Calculated properties

RbBaYWO6 [F-43m], temperature: 900, bands: hse06, carriers: electrons, doping: 19
functional: phonons at Γ and the response to a field (r2SCAN)
ε_s (AMSET input): 34.8
effective polar-optical-phonon (POP) energy: 67 meV

TiFeCoAl [F-43m], temperature: 300, bands: hse06, carriers: electrons, doping: 19
functional: phonons at Γ and the response to a field (r2SCAN)
ε_s (AMSET input): 53.0
effective polar-optical-phonon (POP) energy: 45 meV